Simulation summary

Within PET-OMat-S (machine-learned potential), orthorhombic Sc₃FeO₆ (space group Cmc2₁, orthorhombic) (remark: not the ground state) is found to have a volume of 11.4 Å³ per atom. Li2MoSe4 (space group Fd-3m) was studied in HSE06, where its volume equals 23.3 Å³ per atom. monoclinic InGa₅Te₃Se₃ (space group Cm, monoclinic) (pressure: 0.5 GPa) was studied in HSE06+D3(BJ), where its calculated smallest direct gap equals 1.626 eV. Within evGW0@r²SCAN, monoclinic AuCl₃ (space group P2₁/c, monoclinic) (biaxially strained by +0.75% in the (001) plane) is found to have a calculated band gap of 3.55 eV. tetragonal CaCo₂Sn₇ (space group I4/mmm, tetragonal) was studied in MS-B86bl, where its density of states within about 0.2 eV of the Fermi level equals 0.409 states/eV per atom. Ag2HgSiSeTe3 (space group Cm) (Cm order with 50% unlike pairs) was studied in LDA (remark: doubtful: it includes the strain energy of another functional's geometry), where its energy relative to the Cm order with 67% unlike pairs equals 67.45 meV/atom. Within optPBE-vdW, LaAu2ScO4 (space group C2/m) is found to have a volume of 17.0 Å³ per atom. trigonal BAl₂Sb₂As (space group P3m1, trigonal) was studied in PBEsol, where its elastic constant C44 equals 25.93 GPa, its Poisson's ratio (Hill average) equals 0.328, its Vickers hardness (empirical estimate) equals 3.548 GPa, its longitudinal speed of sound in a polycrystal equals 4.545 km/s, its transverse speed of sound in a polycrystal equals 2.299 km/s and its elastic Debye temperature equals 266.6 K.